Simulation summary

Formula, System, Method, Remark, Result
monoclinic (P21/c) Hf0.5Zr0.5O2 with Te on 6.25% of the cation sites, "stress-free, one quasi-random Hf15Zr15Te2O64 cell", PBEsol, -, average clamped static dielectric constant 20.7; lowest principal clamped static permittivity ε^S 17.5; middle eigenvalue of the static dielectric tensor at fixed strain 21.9; highest principal static relative permittivity at constant strain 22.8
"P42/nmc-phase Hf0.5Zr0.5O2 with 6.25% Ga and 6.25% Sc cation substitution, compensated by vacancies on 3.12% of the O sites", "stress-free, one quasi-random Hf14Zr14Ga2Sc2O62 cell", r2SCAN, the same calculation in r2SCAN+rVV10 missed its lab check, average clamped static dielectric constant 31.9; lowest principal clamped static permittivity ε^S 26.4; middle eigenvalue of the static dielectric tensor at fixed strain 33.3; highest principal static relative permittivity at constant strain 36.1
P21/c monoclinic ZrO2 with cation-site Al (6.25%) and anion-site F (3.12%), "stress-free, one quasi-random Zr30Al2O62F2 cell", r2SCAN+rVV10, -, average clamped static dielectric constant 19.4; lowest principal clamped static permittivity ε^S 15.9; middle eigenvalue of the static dielectric tensor at fixed strain 20.5; highest principal static relative permittivity at constant strain 21.8
tetragonal (P42/nmc) HfO2 with Sc on 6.25% of the cation sites and compensating vacancies on 1.56% of the O sites, "clamped to the polar phase's (111) plane at -2% biaxial strain, in its own lowest orientation, one quasi-random Hf30Sc2O63 cell", PBEsol, "the same calculation in r2SCAN+rVV10 missed its lab check; the tetragonal cell is distorted, and is tetragonal only on average", "average clamped static dielectric constant 37.1; out-of-plane static permittivity at fixed strain, fourfold axis about 55° from the film normal 37.7; lowest principal clamped static permittivity ε^S 19.2; middle eigenvalue of the static dielectric tensor at fixed strain 43.6; highest principal static relative permittivity at constant strain 48.6"
polar orthorhombic HfO2 (space group 29) with cation-site Mg at 3.12% and compensating O vacancies on 1.56% of the O sublattice, "(111) film at -2% biaxial strain, one quasi-random Hf31MgO63 cell", PBEsol, not checked against measurements, "average clamped static dielectric constant 21.1; ε_⊥ (static, normal to the film plane, fixed strain) 22.8; orientationally averaged ε_∞ 5.07; long-axis (a) static dielectric constant, strain-clamped 18.8; static dielectric constant along b at fixed strain 22.5; static dielectric tensor component ε_33 at fixed strain, with 3 along the polar axis c 22.0"
polar orthorhombic (Pca21) Hf0.5Zr0.5O2 with Ta on 3.12% of the cation sites and N on 1.56% of the anion sites, "stress-free, one quasi-random Zr16Hf15TaO63N cell", r2SCAN+rVV10, -, "average clamped static dielectric constant 23.3; long-axis (a) static dielectric constant, strain-clamped 20.3; static dielectric constant along b at fixed strain 25.2; static dielectric tensor component ε_33 at fixed strain, with 3 along the polar axis c 24.6"
rutile (TiO2)_16 cell with Sc occupying 3 of the Ti sites and 1 of the interstitial sites, "lowest arrangement found, stress-free, space group P1, the ideal rutile cell's axes a ≤ b, single domain at 0 K and fixed strain", r2SCAN+rVV10 with PBEsol's Born charges and ε∞, this method missed its lab check; the rutile cell can't hold a distortion that may lower it; undoped rutile TiO2 comes out much too soft, ⟨ε_s⟩ 50.9; static k-value in the a direction 47.6; zero-frequency dielectric constant for E ∥ b 47.2; static k value in the c direction 57.8
tetragonal (P42/nmc) Hf0.5Zr0.5O2 co-doped with 3.12 at.% Al and 3.12 at.% Ta (cation basis), "stress-free, one quasi-random Hf15Zr15AlTaO64 cell", PBEsol, "the same calculation in r2SCAN+rVV10 missed its lab check; the cell is held, and may deform if free; functionals disagree widely", average clamped static dielectric constant 65.1; lowest principal clamped static permittivity ε^S 19.3; middle eigenvalue of the static dielectric tensor at fixed strain 64.1; highest principal static relative permittivity at constant strain 112.0